Calculated properties

PBEsol run on Al2B3N4P (Imm2) finished: calculated smallest direct gap = 0.940 eV
r2SCAN run on HfAl (P4/mmm) finished: bulk modulus = 119 GPa
PBE run on ordered Sn0.375Ge0.625 (P3m1), (0001) in-plane biaxial strain of +0.5% finished: volume = 29 Å³/atom
PBEsol run on HfZrTi2Si4 (Pmmm), pressure: 6 GPa finished: volume = 15 Å³/atom